Computed values

Calculations on Ag on Ga's site in wurtzite GaN [P63mc] (charge +1, spin 3/2, about C3v symmetry, nucleus: Ga with 4 N at 1.94 to 1.95 Å, 3.23 Å from the atom with the most spin, mean of 3 alike) with DD-PBE0 on HSE06 geometries yield a nuclear quadrupole coupling constant (NQCC) of gallium-69 of 10.3 MHz and a Voronoi spin population of the atom of 0.000 electrons.